DFT results

Within r²SCAN, the (30-1) Mg2Si2As3P surface (space group C2, no. 5) (terminated by As over Mg2Si2AsP, from the bulk band edges) is found to have an ionization potential of 5.51 eV.
Within r²SCAN, the (11-23) huntite-type yttrium gallium borate surface (terminated by O over 2 O and B, from the bulk band edges) is found to have an ionization potential of 7.50 eV.
The (210) surface of Cd4BeSe5 (space group I-4) (ending in Se over Cd4BeSe3, from the bulk band edges) was studied in r²SCAN+rVV10, where its ionization potential equals 6.04 eV.
Within HSE, the (210) pyrite-type magnesium ditelluride surface (terminated by half a plane of Te over half a plane of Mg, half a plane of Te and Te, from the bulk band edges) is found to have an ionization potential of 5.56 eV.
Within r²SCAN+rVV10, the (101) Ba5Bi3O surface (space group I4/mcm, no. 140) (terminated by half a plane of Ba over Bi, pattern: 1 of 2 that end so, from the bulk band edges) is found to have an ionization potential of 2.43 eV.
Within HSE, the (100) facet of ZnO2 (zinc peroxide) (space group Pa-3, no. 205) (terminated by O over Zn, from the bulk band edges) is found to have an ionization potential of 6.51 eV.
Within HSE, the (10-2) Na3AlS3 surface (space group P2_1/c, no. 14) (terminated by Na over Na and 2 S, from the bulk band edges) is found to have an ionization potential of 4.98 eV.
Within r²SCAN+U, the (10-10) 2H-cuprous ferrite surface (terminated by CuO2 over 2 Fe, from the bulk band edges) is found to have an ionization potential of 5.32 eV.
Within r²SCAN+U, the (105) Ba3Mo2O7 surface (space group I4/mmm, no. 139) (terminated by O over half a plane of O, O and Ba, from the bulk band edges) is found to have an ionization potential of 3.84 eV.
the (110) olivine iron phosphate surface (terminated by O over O, P, half a plane of O, Fe, half a plane of O, O, O and P, from the bulk band edges) was studied in HSE, where its ionization potential equals 11.35 eV.
The (101) surface of K2NaGaP2 (space group Ibam) (ending in P over K2NaGa, from the bulk band edges) was studied in HSE, where its ionization potential equals 3.77 eV.
the (010) C10H12Br4N2Pb surface (space group C2/m, no. 12) (terminated by 2 H over 2 C, C2H2, 2 C and N2H2Br2, from the bulk band edges) was studied in r²SCAN+rVV10, where its ionization potential equals 4.04 eV.
Within HSE, the (010) Ga2SnO4 surface (space group Ama2, no. 40) (terminated by half a plane of O over Sn, from the bulk band edges) is found to have an ionization potential of 7.56 eV.
Within r²SCAN+U, the (11-1) NaMnGe2O6 surface (space group C2/c, no. 15) (terminated by NaO over Ge, from the bulk band edges) is found to have an ionization potential of 6.19 eV.
The (011) surface of NaAg3O2 (space group Ibam) (ending in half a plane of Na over O, from the bulk band edges) was studied in HSE, where its ionization potential equals 4.38 eV.
Within HSE, the (100) Mg6GeO8 surface (space group Fm-3m, no. 225) (terminated by Mg2GeO4 over O, from the bulk band edges) is found to have an ionization potential of 7.06 eV.
Within HSE, the (100) facet of CrO2F2 (chromyl fluoride) (space group P2_1/c, no. 14) (terminated by F over F and Cr, from the bulk band edges) is found to have an ionization potential of 9.92 eV.
the (110) Ba4GeSiS8 surface (space group Pmc2_1, no. 26) (terminated by 2 S (out of Ba2GeSiS4) over Ba2GeSiS2 (out of Ba2GeSiS4) and 3 S, from the bulk band edges) was studied in r²SCAN+rVV10, where its ionization potential equals 6.72 eV.
Within HSE, the (010) KAlAs2O7 surface (space group P-1, no. 2) (terminated by half a plane of K2O2 over AsO, from the bulk band edges) is found to have an ionization potential of 7.61 eV.
Within r²SCAN, the (001) α-BaZn2As2 surface (space group Pnma, no. 62) (terminated by Ba over As, from the bulk band edges) is found to have an ionization potential of 3.02 eV.
Within HSE, the (001) surface of Li2CaGeO4 (space group I-42m) (ending in half a plane of Li over 2 O, from the bulk band edges) is found to have an ionization potential of 6.15 eV.
the (101) BaHfTe3 surface (space group Pnma, no. 62) (terminated by half a plane of Te over Ba, from the bulk band edges) was studied in r²SCAN+rVV10, where its ionization potential equals 4.58 eV.
The (001) facet of NaS2 (sodium tetrasulfide) (space group I-42d, no. 122) (terminated by 2 S over Na, 2 S and 2 Na, from the bulk band edges) was studied in r²SCAN, where its ionization potential equals 5.64 eV.
Within HSE, the (01-18) HgCdTe2 surface (space group R3m, no. 160) (terminated by HgTe (out of HgCdTe2) over HgCdTe2, from the bulk band edges) is found to have an ionization potential of 5.56 eV.
the (01-18) MgZnSe2 surface (space group R3m, no. 160) (terminated by MgZnSe2 over MgZnSe2, from the bulk band edges) was studied in HSE, where its ionization potential equals 6.57 eV.
Within r²SCAN+rVV10, the (210) surface of Cd4BeTe5 (space group I-4) (ending in Te over Cd4BeTe3, from the bulk band edges) is found to have an ionization potential of 5.52 eV.
Within r²SCAN, the (10-12) surface of LaInWO6 (space group P-31c) (ending in O over 2 O, from the bulk band edges) is found to have an ionization potential of 7.18 eV.
Within r²SCAN, the (20-1) Cu2Al2TeS3 surface (space group C2, no. 5) (terminated by S over Al, from the bulk band edges) is found to have an ionization potential of 5.55 eV.
Within HSE, the (001) Na3MgHP2O8 surface (space group P-1, no. 2) (terminated by half a plane of NaH over O, from the bulk band edges) is found to have an ionization potential of 6.94 eV.
Within HSE, the (100) antiperovskite potassium auride oxide surface (terminated by KAu over K2O, from the bulk band edges) is found to have an ionization potential of 3.40 eV.
Within r²SCAN, the (010) beta-potassium chromate surface (terminated by O over K2CrO2, from the bulk band edges) is found to have an ionization potential of 6.85 eV.
Within r²SCAN, the (01-12) delafossite copper gallium oxide surface (space group R-3m, no. 166) (terminated by O over CuGa, from the bulk band edges) is found to have an ionization potential of 5.08 eV.